Compound; Symmetry; Method; Result
ScAlN₂; P4/mmm, No. 123; PBE0; computed smallest direct gap 2.484 eV
WMoCSi; P3m1; DFT (PBEsol); elastic Debye temperature 569.2 K